Calculated properties

Calculations on In substituting for Ti in Ti2SnO6 (P-31m) (1 in 6) with r2SCAN yield a lattice parameter along the a axis of 5.089 Å, a unit-cell parameter c of 4.439 Å, a doped-site bond distance d_avg, averaged over the 6 nearest neighbours of 2.115 Å and a ΔV_atom/V_atom of 2.836 %.

Calculations on potassium on the barium site (9-fold site) in MnBa3Sb2O6 (No. 147) (1 in every 9 substituted) with r2SCAN yield a lattice parameter along the a axis of 5.876 Å, a unit-cell parameter c of 7.005 Å, a doped-site bond distance d_avg, averaged over the 9 nearest neighbours of 2.963 Å and a ΔV_atom/V_atom of 0.229 %.

With r2SCAN, we obtain for strontium on the calcium site in BiPd6Ca (No. 123) (1 in every 4 substituted) a lattice parameter along the a axis of 4.120 Å, a unit-cell parameter c of 8.164 Å, a doped-site bond distance d_avg, averaged over the 12 nearest neighbours of 2.971 Å and a ΔV_atom/V_atom of 1.130 %.

Calculations on Sn substituting for Ge in Zr4RhGe (I422) (1 in 4) with r2SCAN yield a lattice parameter along the a axis of 6.661 Å, a unit-cell parameter c of 5.466 Å, a doped-site bond distance d_avg, averaged over the 10 nearest neighbours of 2.900 Å and a ΔV_atom/V_atom of 1.969 %.

Calculations on scandium on the zirconium site in zirconium boride (No. 164) (1 in every 18 substituted) with r2SCAN yield a lattice parameter along the a axis of 3.166 Å, a unit-cell parameter c of 3.548 Å, a doped-site bond distance d_avg, averaged over the 12 nearest neighbours of 2.535 Å and a ΔV_atom/V_atom of -0.163 %.

Calculations on 2H-TaS2 (P63/mmc) with r2SCAN+D3(BJ) yield a lattice parameter along the a axis of 3.320 Å and a unit-cell parameter c of 12.10 Å. In the lab, TaS2 (P63/mmc) shows a = 3.315, c = 12.1 Å (2s).

Calculations on N substituting for P in K3CaHP2O8 (C2/m) (1 in 8) with r2SCAN yield a lattice parameter along the a axis of 9.838 Å, a lattice parameter b of 5.696 Å, a unit-cell parameter c of 7.405 Å, a doped-site bond distance d_avg, averaged over the 4 nearest neighbours of 1.394 Å and a ΔV_atom/V_atom of -0.789 %.

With r2SCAN, we obtain for Ge substituting for Sb (site 4 of 4) in In5GaAs2Sb4 (Pm) (1 in 8) a lattice parameter along the a axis of 7.075 Å, a lattice parameter b of 4.060 Å, a unit-cell parameter c of 10.58 Å, a doped-site bond distance d_avg, averaged over the 6 nearest neighbours of 2.903 Å and a ΔV_atom/V_atom of -1.543 %.

With r2SCAN, we obtain for Bi2Ba4O (No. 107) a lattice parameter along the a axis of 5.291 Å, a unit-cell parameter c of 18.94 Å, a D_calc of 6.158 g cm⁻³, a mean nearest-neighbor separation of 3.054 Å and a min. internuclear distance of 2.673 Å.

With r2SCAN, we obtain for Cu4ScP2 (No. 166) a lattice parameter along the a axis of 3.922 Å, a unit-cell parameter c of 21.11 Å, a D_calc of 6.397 g cm⁻³, a mean nearest-neighbor separation of 2.383 Å and a min. internuclear distance of 2.306 Å.

With r2SCAN, we obtain for Li substituting for Zn in MgSc4ZnO8 (R3m) (1 in 4) a lattice parameter along the a axis of 6.215 Å, a unit-cell parameter c of 14.86 Å, a doped-site bond distance d_avg, averaged over the 4 nearest neighbours of 2.095 Å and a ΔV_atom/V_atom of 0.274 %.

Calculations on Sc2Y2La (No. 127) with r2SCAN yield a lattice parameter along the a axis of 9.290 Å, a unit-cell parameter c of 3.647 Å, a D_calc of 4.291 g cm⁻³, a mean nearest-neighbor separation of 3.283 Å and a min. internuclear distance of 3.109 Å.